Computed values

Formula, Symmetry, System, Method, Remark, Result
a shorted capacitor of polar (Pca21) Hf0.5Zr0.5O2 (001) between Ti-ended TiN(111) electrodes, -, "8 cation planes thick, ordered alloy, rock-salt TiN strained to fit the film, abrupt single-domain model, polarization counted from cubic fluorite, with 1/2 F added for each outermost cation at its top interface, polarized toward the top interface", PBEsol on r2SCAN+rVV10 geometries, not checked against measurements; sensitive to spin, out-of-plane E-field in the film (negative if depolarizing) -0.4 MV/cm
cubic GaAs, F-43m, "sheared along [1-10] on (111), cell otherwise free to relax", DFT-r2SCAN, -, separation of the gallium–arsenic neighbours most extended by the load when sheared to 17.5% strain 2.488 Å; separation of the gallium–arsenic neighbours most extended by the load when sheared to 21% strain 2.502 Å; separation of the gallium–arsenic neighbours most extended by the load when sheared to 24.5% strain 2.516 Å; separation of the gallium–arsenic neighbours most extended by the load when sheared to 28% strain 2.531 Å; separation of the gallium–arsenic neighbours most extended by the load when sheared to 31.5% strain 2.546 Å; separation of the gallium–arsenic neighbours most extended by the load when sheared to 35% strain 2.562 Å
V_Ga near the interface of HfO2 with the (0001) face of GaN, -, "4.2 Å deep in GaN from interface 2, the N-polar (000-1) face of GaN in contact with HfO2, 4-fold N coordinated", DFT-HSE06, one site in one model, "total spin magnetization in charge state -2 1 μB; shortest distance between N atoms on opposite sides of the vacancy, charge state -2 3.40 Å; max. Hirshfeld spin per atom (N, q = -2) 0.76 μB"
clean m-HfO2(001), -, "surface Hf atom (bonded to 4 O, and to 2 O of the adsorbate; 0.8 Å below the adsorbate-free surface's top heavy atom) beside intact adsorbed CoCp(CO)2, adsorbate coverage of 0.95 per nm²", PBEsol ΔSCF on r2SCAN+rVV10 geometries, "its lab check passed, but had no case like this; the surface is metastable, as it has a lower form; a bond of the surface opens; less sure, as electrons probably drifted into a level that the hole pulls down; less sure for a transition metal in a compound", Hf 4f7/2 binding energy shift relative to the substrate peak -0.07 eV